Simulation summary

Task: estimate the LAK on r²SCAN geometries result for an In atom (bonded to 6 O; 2.64 Å from the defect) at interstitial H (charge +1; as a hydroxyl; nearest metals In at 2.6 Å, In at 2.6 Å, Zn at 2.8 Å, Ga at 3.0 Å and Ga at 3.0 Å) in amorphous InGaZnO4 of low density (5.53 g/cm³) (remark: such values missed their lab check, which had only other elements; a learned potential made the glass; the sign means little, as η is near 1).
Answer: quadrupole coupling C_Q of ¹¹⁵In 186 MHz